Simulation summary

| Compound | Space group | System | Theory | Remark | Surface energy [J m-2] |
|---|---|---|---|---|---|
| cubic Ba2LaPaO6(311) surface | Fm-3m | - | r2SCAN | perhaps lowered by a distortion | 0.9 |
| La4Cr4O11 | Pm | (12-1) surface | r²SCAN+U | may be polar | 1.4 |
| Y2Co3Ru | R-3m | (20-25) surface | r2SCAN | - | 1.7 |
| NbPO5 | P42/m | (103) surface | r2SCAN | - | 0.7 |
| tetragonal KFeO2(110) surface | I-42d | - | r2SCAN | - | 1.0 |
| cubic Fe4AlGeO8(110) surface | P213 | - | r2SCAN | may be polar | 1.4 |
| monoclinic Bi2Mo3O12(010) surface | P21/c | - | r²SCAN+rVV10 | - | 0.4 |
| tetragonal BaGeBi2(110) surface | I-42d | - | r²SCAN+rVV10 | - | 0.2 |
| Cu2NiCl6 | C2/m | (20-1) surface | r²SCAN+U | - | 0.1 |
| orthorhombic Cs2CaTe2(110) surface | Ibam | - | r²SCAN+rVV10 | - | 0.2 |
| Ba2Fe3O6(O2) | I-42m | (100) surface | r2SCAN | - | 0.7 |
| tetragonal Pd14InTe(110) surface | P4/mmm | - | r2SCAN | - | 1.5 |
| hexagonal CoAuO2(20-21) surface | P63/mmc | spin polarisation off | r2SCAN | may be polar | 1.4 |
| monoclinic BeSc2SiN4(001) surface | P21 | - | r2SCAN | may be polar | 2.0 |
| MgZnSe2 | P3m1 | (01-12) surface | r2SCAN | - | 0.3 |
| La4SbO4I | C2/m | (310) surface | r²SCAN+D4 | - | 0.7 |
| Bi5Mn7O18 | P-1 | (101) surface | r2SCAN | - | 0.4 |
| hexagonal Cr4InGeC2(0001) surface | P63/mmc | - | r2SCAN | - | 1.4 |
| trigonal Tl4In2Se5(2-1-13) surface | P31m | - | r²SCAN+rVV10 | perhaps lowered by a distortion | 0.4 |
| orthorhombic LiLaV2O6(100) surface | Cmmm | - | r2SCAN | - | 1.1 |
| hexagonal CsZr3F13(10-10) surface | P63mc | - | r2SCAN | - | 0.5 |
| tetragonal Ni5Pd2Cu(102) surface | P4/mmm | - | PBEsol | - | 2.1 |
| VCo | Pm-3m | (110) surface | r²SCAN+rVV10 | - | 3.1 |
| rhombohedral NaCd2InS4(11-23) surface | R32 | - | r²SCAN+rVV10 | perhaps lowered by a distortion | 0.2 |